First-principles data

r2SCAN+rVV10 predicts that C12H8N4O14Pr2 in C2/c (remark: 4f levels left out) has an exfoliation energy per unit area of 40.7 meV/Å², an exfoliation energy per atom of 46 meV per atom, a rigid-layer exfoliation energy of 54.0 meV/Å² and a single-layer ionisation potential of 6.49 eV.
r2SCAN meta-GGA predicts that a statistically disordered mixed crystal of Sr$_{0.65}$Ca$_{0.35}$WO$_{4}$ in I4$_{1}$/a, tetragonal has a mixing enthalpy of 5.4 meV per atom, a regular-solution interaction parameter of 0.143 eV per shared site, a density of 6.27 g/cm3 and a (V − V$_{Vegard}$)/V$_{Vegard}$ of 0.1 %.